Computed values

crystal; symmetry; system; theory; remark; result
SnO2 (110)/HgCdO2 (100) interface; -; -; r2SCAN+rVV10; -; "interface separation energy 0.968 J/m^2; smallest cross-interface atomic separation 2.10 angstrom; dipole-induced potential shift at the interface 0.720 eV"
ErTaIr6; P4/mmm; (113) surface; r2SCAN meta-GGA; -; electron work function 4.48 eV
ScB2 (0001)/cubic HfO2 (111) interface, fit 2; -; -; r2SCAN+rVV10; this method failed a lab check: work of separation; interface separation energy 1.93 J/m^2
SrTiO3 (100)/La4Ti3O12 (10-14) interface; -; -; r2SCAN+rVV10; -; "interface separation energy 1.52 J/m^2; smallest cross-interface atomic separation 1.86 angstrom; dipole-induced potential shift at the interface 1.28 eV"
NdMg2 (111)/BAs (111)A interface, fit 3; -; -; r2SCAN+rVV10; this method failed a lab check: work of separation; interface separation energy 2.90 J/m^2
Fm-3m Pt(111) on P63/mmc LaSeF(0001); -; -; r2SCAN+rVV10 with HSE06 band edges; this method failed a lab check: a barrier's change between two metals on one substrate; "Schottky barrier height for electrons 0.730 eV; Schottky barrier height for holes 1.72 eV"
Fm-3m TiN(100) on Fm-3m NiSi2(110); -; -; r2SCAN+rVV10; -; "interface separation energy 1.50 J/m^2; smallest cross-interface atomic separation 2.72 angstrom; ΔΦ (TiN relative to NiSi2) -1.83 eV"
NiCuAl3; P3m1; -; DFT (PBEsol); -; "G-modulus 89 GPa; modulus of elasticity 217 GPa"
Al (100)/CaSnF6 (11-20) interface, fit 3; -; -; r2SCAN+rVV10; -; "smallest cross-interface atomic separation 1.72 angstrom; dipole-induced potential shift at the interface 0.540 eV"
FePt (001)/MgO (100) interface; -; -; r2SCAN+rVV10; -; "smallest cross-interface atomic separation 2.59 angstrom; dipole-induced potential shift at the interface 1.33 eV"
Pnma BaCO3(001) on R-3 SbI3(0001); -; -; r2SCAN+rVV10 with HSE06 band edges; -; "valence-band offset (BaCO3 minus SbI3) 0.253 eV; conduction-band offset (BaCO3 minus SbI3) 4.33 eV"
TaSi2 (0001)/ScF3 (100) interface, fit 2; -; -; r2SCAN+rVV10; this method failed a lab check: work of separation; interface separation energy 0.688 J/m^2